{"compound": "RuAl(110) (Pm-3m)/SiO2(01-11) (P3_221) interface", "method": "r²SCAN+rVV10", "shortest distance across [Å]": 1.86}
{"compound": "Pd3Sn(110) (Pm-3m)/Cu3NbS4(110) (P-43m) interface, lattice match 2", "method": "r²SCAN+rVV10", "shortest distance across [Å]": 2.32, "interface dipole [eV]": -1.04}
{"compound": "LuIr2(111) (Fd-3m)/MoS2(0001) (P6_3/mmc) interface", "method": "r²SCAN+rVV10", "shortest distance across [Å]": 2.21, "interface dipole [eV]": -0.792}
{"compound": "Pd(111) (Fm-3m)/BaGeO3(001) (P2_12_12_1) interface", "method": "r²SCAN+rVV10", "shortest distance across [Å]": 2.15, "interface dipole [eV]": 1.93}
{"compound": "MoP(10-11) (P-6m2)/TiS2(0001) (P-3m1) interface", "method": "r²SCAN+rVV10", "shortest distance across [Å]": 2.41, "interface dipole [eV]": -1.29}
{"compound": "Al(111) (Fm-3m)/Bi2Te3(0001) (R-3m) interface", "method": "r²SCAN+rVV10", "shortest distance across [Å]": 2.86}
{"compound": "CaO(100) (Fm-3m)/Cu3VS4(100) (P-43m) interface", "method": "r²SCAN+rVV10", "shortest distance across [Å]": 1.84}
{"compound": "IrO2(100) (P4_2/mnm)/SrTiO3(110) (Pm-3m) interface", "method": "r²SCAN+rVV10", "shortest distance across [Å]": 1.84, "interface dipole [eV]": 1.39}